A sheet of monoclinic Hf3S4Se4Ti (No. 8) (1L) was studied in MVS, where its electron affinity equals 5.7 eV.